Computed values

* monoclinic MnAs4 in C2/m: hybrid DFT (HSE06) theoretical band gap 0.00 eV
* 3R-copper indium oxide: DFT (r2SCAN) shear modulus 40 GPa, Young's modulus 109 GPa
* orthorhombic Mg2Ag5Sn in Pbam: r²SCAN+rVV10 density 8.11 g/cm³, energy above competing phases 17 meV/atom, cohesive energy 2.97 eV/atom, states at Fermi level 0.27 per eV per atom
* tetragonal AgAlTe2 (silver aluminum telluride) in I-42d: the study of doping limits (r²SCAN, against HSE06's band edges) n-type doping limit below the conduction-band bottom 0.92 eV, p-type doping limit above the valence-band top -0.22 eV